According to PBEsol against the same mixture relaxed again, HfCo2Bi (space group Fm-3m) (compare: mixture) has a PBEsol decomposition energy ΔE_decomp (compound minus competing-phase mixture) of 291 meV per atom.
According to PBEsol against the same mixture relaxed again, VTi4N4 (space group I4/m, No. 87) (compare: mixture) has a PBEsol decomposition energy ΔE_decomp (compound minus competing-phase mixture) of 30 meV per atom.